At the rev-vdW-DF2 on r²SCAN+rVV10 geometries level, one N2 molecule in low-k organosilicate glass (SiCOH) with a 2:3 CH3:Si ratio (Si₂₇C₁₈O₄₅H₅₄ supercell) (remark: not checked against measurements; the glass is a bond-switching model; in some cells the top is approximate, as no saddle converged, or the gas only turns or shifts at the saddle, or what the saddle joins is unconfirmed, or one of the path's saddles is unconfirmed, so the barrier may be too low) shows an overall permeation barrier along the optimal minimum-energy path (MEP) through the glass, referenced to the isolated gas species (5-cell median) of 0.25 eV and a median percolation barrier for diffusion through 5 glass cells, each measured from its deepest site of 0.46 eV. According to r²SCAN on r²SCAN+rVV10 geometries, one H2O molecule in HfSiO₄ with an amorphous structure (diffusion bottleneck in a single cell, its center 1.37 Å from the closest atom of the guest-free glass, closest contact d(H–O) = 1.70 Å) (remark: not checked against measurements; a learned potential made the glass; bonds of the glass change; for the intact gas, which may also react with the glass; the barrier is only a lower bound for its path) has a permeation barrier (highest point on the lowest-barrier path through the glass, relative to the free gas) of 0.55 eV and a percolation barrier for diffusion through the glass, measured from the deepest site of 1.59 eV. At the PBE0-D3(BJ) on r²SCAN+rVV10 geometries level, one Kr atom in phosphosilicate glass with one P to eight Si (modelled as Si32P4O74) (at one cell's bottleneck, in a ring of 11 Si, 1 P and 12 O atoms, centred 2.07 Å from the nearest atom of the undisturbed glass, closest contact Kr to O 2.65 Å) (remark: not checked against measurements; the glass is a bond-switching model) shows a permeation barrier (highest point on the lowest-barrier path through the glass, relative to the free gas) of 1.39 eV and a percolation barrier for diffusion through the glass, measured from the deepest site of 1.71 eV. According to PBE0-D3(BJ) on r²SCAN+rVV10 geometries, one H2O molecule in amorphous SiN:H network in which H makes up 20% of the atoms (Si₄₄N₆₂H₂₆ cell) (remark: not checked against measurements; the glass is a bond-switching model; for the intact gas, which may also react with the glass; may be too low, as a cell with no path isn't counted; in some cells the gas reacts beyond the saddle) has an overall permeation barrier along the optimal minimum-energy path (MEP) through the glass, referenced to the isolated gas species (4-cell median) of 1.28 eV and a median percolation barrier for diffusion through 4 glass cells, each measured from its deepest site of 1.99 eV. According to r²SCAN on r²SCAN+rVV10 geometries, one H2O molecule in densified glassy SiO₂ (in the ring of 10 Si and 10 O forming one cell's limiting constriction, whose centre lies 2.01 Å from the nearest atom of the undistorted network, shortest contact 1.87 Å for H···O) (remark: not checked against measurements; the glass is a bond-switching model; a lower path may be missing) has a permeation barrier (highest point on the lowest-barrier path through the glass, relative to the free gas) of 0.76 eV and a percolation barrier for diffusion through the glass, measured from the deepest site of 1.14 eV. According to r²SCAN on r²SCAN+rVV10 geometries, one Ar atom in amorphous SiBCN with 8% H (modelled as Si28B24N54C8H10) (remark: not checked against measurements; the glass is a bond-switching model) has an overall permeation barrier along the optimal minimum-energy path (MEP) through the glass, referenced to the isolated gas species (5-cell median) of 1.76 eV. At the r²SCAN+rVV10 level, one NH3 molecule in amorphous carbon-doped silicon oxide (SiCOH) with a methyl/Si molar ratio of one third (represented by Si₃₀C₁₀O₅₅H₃₀) (at the bottleneck of one simulation cell, in a ring of 13 Si and 13 O, centered 1.11 Å from the nearest atom of the unperturbed glass, shortest contact H–H 2.08 Å) (remark: not checked against measurements; the glass is a bond-switching model; a lower path may be missing; the top is approximate, as no saddle converged) shows a permeation barrier (highest point on the lowest-barrier path through the glass, relative to the free gas) of 0.23 eV, a percolation barrier for diffusion through the glass, measured from the deepest site of 0.77 eV and a ZPE correction to the permeation barrier of 0.08 eV. At the rev-vdW-DF2 on r²SCAN+rVV10 geometries level, one CH4 molecule in a-SiCN:H (21 at.% H, Si₄₆N₃₂C₂₆H₂₈) (bottleneck of one simulation cell, ring of 7 Si + 2 C + 5 N, centred 0.42 Å from the closest atom of the pristine glass, closest contact H···Si 1.86 Å) (remark: not checked against measurements; the glass is a bond-switching model; bonds of the glass change; for the intact gas, which may also react with the glass) shows a permeation barrier (highest point on the lowest-barrier path through the glass, relative to the free gas) of 6.66 eV and a percolation barrier for diffusion through the glass, measured from the deepest site of 6.73 eV. At the PBE0-D3(BJ) on r²SCAN+rVV10 geometries level, one NH3 molecule in a-SiCN:H (39 at.% H, Si₃₆N₂₂C₂₈H₅₄) (at one supercell's bottleneck, with a closest H–H contact of 1.65 Å and its centre 1.88 Å from the nearest atom of the empty host) (remark: not checked against measurements; the glass is a bond-switching model; a lower path may be missing) shows a permeation barrier (highest point on the lowest-barrier path through the glass, relative to the free gas) of 0.07 eV and a percolation barrier for diffusion through the glass, measured from the deepest site of 1.50 eV. At the r²SCAN on r²SCAN+rVV10 geometries level, one triplet O2 molecule in amorphous SiO₂ (OH/Si = 1/6, modeled as Si₃₆O₇₅H₆) (at one supercell's bottleneck, with a closest O–O contact of 2.64 Å and its centre 2.37 Å from the nearest atom of the empty host) (remark: not checked against measurements; the glass is a bond-switching model; the search can miss sites where the gas takes an electron or reacts) shows a permeation barrier (highest point on the lowest-barrier path through the glass, relative to the free gas) of 0.34 eV and a percolation barrier for diffusion through the glass, measured from the deepest site of 0.46 eV. At the r²SCAN+rVV10 level, one He atom in amorphous Ta2O5 (remark: not checked against measurements; a learned potential made the glass; in some cells the barrier is only a lower bound for its path) shows an overall permeation barrier along the optimal minimum-energy path (MEP) through the glass, referenced to the isolated gas species (5-cell median) of 0.81 eV, a ZPE-corrected permeation barrier (highest point on the lowest-barrier path through the glass, relative to the free gas, median of 5 cells) of 0.87 eV, a median percolation barrier for diffusion through 5 glass cells, each measured from its deepest site of 0.83 eV and a ZPE-corrected diffusion barrier (highest point on the lowest-barrier path through the glass, relative to the most stable site, median of 5 cells) of 0.86 eV. According to r²SCAN+rVV10, one H2 molecule in fluorosilicate glass (SiOF) with 7 atomic percent fluorine (model composition Si₃₆F₈O₆₈) (in the ring of 8 Si and 8 O forming one cell's limiting constriction, whose centre lies 2.4 Å from the nearest atom of the undistorted network, shortest contact 2.51 Å for H···O) (remark: not checked against measurements; the glass is a bond-switching model) has a permeation barrier (highest point on the lowest-barrier path through the glass, relative to the free gas) of 0.11 eV, a percolation barrier for diffusion through the glass, measured from the deepest site of 0.23 eV and a ZPE correction to the permeation barrier of 0.07 eV. According to rev-vdW-DF2 on r²SCAN+rVV10 geometries, one N2 molecule in amorphous Si4O5N2 (at one cell's bottleneck, in a ring of 7 Si, 3 N and 4 O atoms, centred 2.13 Å from the nearest atom of the undisturbed glass, closest contact N to O 2.53 Å) (remark: not checked against measurements; a learned potential made the glass) has a permeation barrier (highest point on the lowest-barrier path through the glass, relative to the free gas) of 1.29 eV and a percolation barrier for diffusion through the glass, measured from the deepest site of 1.31 eV. At the r²SCAN on r²SCAN+rVV10 geometries level, one Ne atom in borophosphosilicate glass (BPSG) with 3 B and 2 P atoms per 14 Si atoms (Si₂₈B₆P₄O₇₅ cell) (remark: not checked against measurements; the glass is a bond-switching model; in some cells the top is approximate, as no saddle converged) shows an overall permeation barrier along the optimal minimum-energy path (MEP) through the glass, referenced to the isolated gas species (5-cell median) of 0.33 eV and a median percolation barrier for diffusion through 5 glass cells, each measured from its deepest site of 0.39 eV. According to r²SCAN on r²SCAN+rVV10 geometries, one N2 molecule in amorphous hydrogenated carbon (a-C:H) containing 36 at.% hydrogen (C₉₆H₅₄ model) (bottleneck of one supercell, 21-atom C ring, centered 1.34 Å from the nearest atom of the pristine host, shortest guest–host distance 2.03 Å for N···H) (remark: not checked against measurements; the glass is a bond-switching model; for the intact gas, which may also react with the glass) has a permeation barrier (highest point on the lowest-barrier path through the glass, relative to the free gas) of 1.66 eV and a percolation barrier for diffusion through the glass, measured from the deepest site of 1.74 eV. At the PBE0-D3(BJ) on r²SCAN+rVV10 geometries level, one H2O molecule in carbon-bridged OSG (SiCOH) with bridging CH₂:O = 1:3 (model Si₃₂C₁₆O₄₈H₃₂) (in the ring of 7 Si and 7 O forming one cell's limiting constriction, whose centre lies 2.32 Å from the nearest atom of the undistorted network, shortest contact 1.78 Å for H···O) (remark: not checked against measurements; the glass is a bond-switching model) shows a permeation barrier (highest point on the lowest-barrier path through the glass, relative to the free gas) of -0.05 eV and a percolation barrier for diffusion through the glass, measured from the deepest site of 0.50 eV.